Computed values

formula & space group & method & wavenumber shift per unit pressure of the highest-lying mode [cm-1/GPa] & mode Grüneisen parameter of the highest-frequency phonon & γ$_{min}$ for phonon modes with ω ≥ 50 cm-1 & volumetric elastic modulus [GPa] \\
\hline
P$_2$Te$_2$O$_9$ & Cc, No. 9 & r2SCAN & 3.2 & 0.16 & 0.1 & 57 \\
AgZnPO$_4$ & P2$_1$/c, No. 14 & r2SCAN & 4.7 & 0.29 & -1.2 & 67 \\